DFT results

r²SCAN gives Y2NiPd (space group Pmn21) a plasma frequency ω$_{p}$ of 3.62 eV, a root-mean-square Fermi velocity of 3.78 ×10⁵ m/s, a product of resistivity and mean free path of 15.2 ×10⁻¹⁶ Ω m², a smallest principal plasma frequency of 2.96 eV, a maximum Drude plasma frequency of 4.12 eV and a ρλ product along the best axis of 12.4 ×10⁻¹⁶ Ω m².
r²SCAN gives K3Ba3IrO8 (space group R-3m) a plasma frequency ω$_{p}$ of 1.07 eV, a root-mean-square Fermi velocity of 1.12 ×10⁵ m/s, a product of resistivity and mean free path of 51.7 ×10⁻¹⁶ Ω m², a smallest principal plasma frequency of 0.62 eV, a maximum Drude plasma frequency of 1.24 eV and a ρλ product along the best axis of 40.4 ×10⁻¹⁶ Ω m².
r²SCAN gives Y6In5Al (space group Cmmm) a plasma frequency ω$_{p}$ of 3.59 eV, a root-mean-square Fermi velocity of 5.39 ×10⁵ m/s, a product of resistivity and mean free path of 23.3 ×10⁻¹⁶ Ω m², a smallest principal plasma frequency of 3.57 eV, a maximum Drude plasma frequency of 3.62 eV and a ρλ product along the best axis of 22.7 ×10⁻¹⁶ Ω m².
r²SCAN gives Y$_{2}$NiIn$_{2}$Sn$_{4}$ (space group Cmmm) a plasma frequency ω$_{p}$ of 4.49 eV, a root-mean-square Fermi velocity of 6.67 ×10⁵ m/s, a product of resistivity and mean free path of 17.5 ×10⁻¹⁶ Ω m², a smallest principal plasma frequency of 2.52 eV, a maximum Drude plasma frequency of 5.80 eV and a ρλ product along the best axis of 10.8 ×10⁻¹⁶ Ω m².